Computed values

We ran DFT-r2SCAN on half-Heusler HfRhSb in F-43m and found that its avg. Bader vol. (Hf) is 14.7 Å^3, its avg. Bader vol. (Rh) is 21.6 Å^3 and its avg. Bader vol. (Sb) is 25.1 Å^3.